DFT results

| Crystal | System | Method | Remark | Binding energy (positive if bound) relative to interstitial H 8.6 Å into the Si0.5Ge0.5 (Fermi level at the VBM of Si0.5Ge0.5) [eV] | Binding energy (positive if bound) relative to interstitial H 8.6 Å into the Si0.5Ge0.5 (Fermi level at mid-gap of Si0.5Ge0.5) [eV] | Binding energy (positive if bound) relative to interstitial H 8.6 Å into the Si0.5Ge0.5 (Fermi level at the CBM of Si0.5Ge0.5) [eV] |
|---|---|---|---|---|---|---|
| Ge dangling bond (backed by two Si and one Ge) with added H near the interface of SiO2 on relaxed Si0.5Ge0.5(001) | 1.4 angstroms inside the Si$_{0.5}$Ge$_{0.5}$ from interface 1 | r2SCAN | one site in one model; a lower structure may be missing; the same calculation in HSE06 missed its lab check | 2.02 | 2.08 | 1.55 |